| Formula | Symmetry | System | Functional | Remark | Top optical phonon [cm-1] |
|---|---|---|---|---|---|
| LaSi2TaO8 | I-4m2 | at 2.5 GPa | DFT (r2SCAN) | without LO-TO splitting | 1068 |
| SnPbO2 | - | isolated sheet, +1% in-plane biaxial strain | PET-MAD-S 1.6 (machine-learned potential) | without LO-TO splitting | 490 |